compound  space group  case  theory  remark  result
α-Y2Si2O7  P-1  -0.5% uniaxial strain along [001]  r²SCAN  without LO-TO splitting  maximum zone-center phonon frequency (no LO-TO splitting) 1043 cm-1
Mn2IrCo2PdGa2  P-4m2  at 8 GPa  r²SCAN  -  cell parameter a 4.151 Å; c-axis length 5.830 Å; ρ 11.01 g/cm^3; mean nearest-neighbor separation 2.531 Å; smallest first-neighbour distance of gallium 2.535 Å; longest Ga bond length in the first coordination shell 2.537 Å
iron aluminum indium silicide Fe3AlInSi3  P-1  -2% biaxial strain in the (001) plane  HSE06  -  average volume per atom 12.2 Å³ per atom
titanium platinum sulfide Ti3PtS8  R-3m  at 1.5 GPa  HSE06+D3(BJ)  -  theoretical electronic band gap 0.68 eV